DFT results

- monoclinic Bi2FeTe5 (C2/m): r2SCAN+rVV10 formation energy per atom -0.16 eV/atom
- tetragonal VOF (P41212): HSE06 fit to orders, Monte Carlo Curie temperature from HSE06 energy mapping 93 K
- monoclinic Cs2PbSn (C2/c): r2SCAN+rVV10 ρ_calc 5.12 g/cm3, energy above the convex hull of competing phases 18 meV/atom, cohesive energy (E_coh) 2.44 eV/atom
- Mg19SiO2N10 (P63/mmc): r2SCAN total magnetic moment per atom 0.00 μB per atom
- Co2Rh (Pnma), (102) surface: r2SCAN specific surface energy 2.30 J m-2
- tetragonal TiGe2N4 (I-42d): r2SCAN theoretical smallest direct band-gap energy Eg,dir 2.47 eV
- rhombohedral ordered Ge0.25Si0.75 (R-3): r2SCAN cell volume per atom 19.0 Å³/atom
- Sr4Ni3O9 (P321): r2SCAN+U (remark: the magnetic order is undecided) highest magnetic moment on any atom 1.69 μ_B, net magnetization 0.04 T, energy of the lowest non-ferromagnetic order relative to the ferromagnetic state 0.0 meV per magnetic atom